Simulation summary

## reconstructed a-Al2O3 surface with F, one impact of a neutral 50 eV Ar atom, incident along the normal, on a line that passes 0.41 Å from Al 1.6 Å below the top and 1.94 Å from O 0.8 Å below the top, slab at 0 K
r²SCAN molecular dynamics results
remark: one trajectory, not a mean; a learned potential made the glass
kinetic energy of the remaining atoms at the end of the simulation (530 fs): 7.19 eV
final ΔE_pot (t = 530 fs): 7.12 eV
energy dissipated by the damping representing the surrounding solid by the end of the 530 fs run: 33.48 eV